DFT results

- Al2Zr in P6/mmm: mBEEF density of states within about 0.4 eV of the Fermi energy 0.428 states/eV per atom
- Sn3ZrSe8 in P2/m: r2SCAN+D3(BJ) density of states within about 0.4 eV of the Fermi energy 0.236 states/eV per atom
- AlB2 in P6/mmm: DFT-PBEsol density of states within about 0.4 eV of the Fermi energy 0.125 states/eV per atom, orientationally averaged unscreened plasma frequency 9.069 eV, intraband plasma frequency ωp (E ∥ ab) 8.408 eV, Drude plasma energy ħω_p along the c axis 10.26 eV, mean ρ0 × λ over crystal directions 8.946 10⁻¹⁶ Ω m², in-plane ρ0 × λ (⊥ c) 10.69 10⁻¹⁶ Ω m²
- Ag2Cu2Al7In in Fmm2: vdW-DF2 density of states within about 0.4 eV of the Fermi energy 0.339 states/eV per atom, AgCuIn4–AgCuAl4 mixing energy (P4/mmm endmembers as reference) 35.77 meV/atom
- Nb2HfC2 in C2/m: HISS density of states within about 0.4 eV of the Fermi energy 0.238 states/eV per atom
- InP in P63/mmc: DFT-PBEsol density of states within about 0.4 eV of the Fermi energy 0.362 states/eV per atom, highest Γ-point phonon frequency of the simulation cell 252.7 cm⁻¹
- Zr3V3Au2 in R32: WC density of states within about 0.4 eV of the Fermi energy 1.055 states/eV per atom
- VSSe in P3m1: rVV10 density of states within about 0.4 eV of the Fermi energy 0.438 states/eV per atom, degree of spin polarisation around EF -27.61 %, maximum local spin moment 0.900 Bohr magnetons